Computed values

monoclinic Cu2HgSiTe3S in Cm, self-localized hole by r²SCAN+rVV10 (remark: no self-trapped carrier was found) -> self-trapping energy 0.00 eV
triclinic C22H12N4 in P-1, self-localized hole by r²SCAN+rVV10 -> self-trapping energy 0.15 eV, height of the level above the top of the valence band 0.36 eV, distortion energy E_dist 0.21 eV
monoclinic AsP5 in Cm, self-localized hole by r²SCAN+rVV10 (remark: no self-trapped carrier was found) -> self-trapping energy 0.00 eV
filled skutterudite CeFe4P12 in Im-3, self-trapped electron by DFT-r2SCAN (remark: no self-trapped carrier was found) -> self-trapping energy 0.00 eV
InAl4Sb5 in Imm2, self-trapped electron by r²SCAN+rVV10 (remark: no self-trapped carrier was found) -> self-trapping energy 0.00 eV
SrZr4(PO4)6 in R-3, self-trapped hole by DFT-r2SCAN -> self-trapping energy 1.06 eV, height of the level above the top of the valence band 2.59 eV, distortion energy E_dist 1.53 eV
baddeleyite-type NbON in P21/c, self-trapped hole by DFT-r2SCAN (remark: no self-trapped carrier was found) -> self-trapping energy 0.00 eV
LiNbO3-type zinc metagermanate in R3c, self-localized hole by DFT-r2SCAN -> self-trapping energy 0.29 eV, height of the level above the top of the valence band 1.07 eV, distortion energy E_dist 0.78 eV